Computed values

Compound  Space group  System  Theory  E(0/-) - E_VBM [eV]  Shift per unit pressure of the (0/-1) defect level measured from the valence band edge, ET − EV [meV/GPa]  ∂(E_CBM − ε(0/-1))/∂P [meV/GPa]
zinc-blende GaAs  F-43m  interstitial As, in its lowest form at each charge  DD-r2SCAN  0.91  9  105